Compound  Space group  Case  Functional  Remark  Result
BaAuZn2Sn  I4mm  197Au Mössbauer spectrum  r2SCAN  -  Au quadrupole splitting -0.45 mm/s; V_zz(Au) -4.23 ×10²¹ V/m²; asymmetry parameter of the electric field gradient at Au 0.00
BaPdSb  P-6m2  -  r²SCAN+rVV10  -  VLT (10 nm film) 42 %
ZnV2O2F8  P-1  hole-type charge carriers  HSE06+SOC  The holes are so heavy that they may hop rather than move in bands, which the calculation assumes  maximum PF/τ at 300 K 9.7 ×10¹⁰ W/(m K² s); maximum PF/τ at 600 K 9.3 ×10¹⁰ W/(m K² s); maximum PF/τ at 900 K 8.6 ×10¹⁰ W/(m K² s)
MgVB4  P6/mmm  -  r²SCAN+SOC  -  magnetic anisotropy constant K 0.014 MJ/m³; magnetic anisotropy energy (MAE) 0.0047 meV per magnetic atom